Q: What does DFT (r2SCAN) give for neutral v_Rh in ScHfRhZn [F-43m, #216] (32-atom supercell)?
A: The average outward displacement of the defect's nearest neighbors is -0.038 angstrom and the maximum host-atom displacement Δr_max is 0.062 angstrom.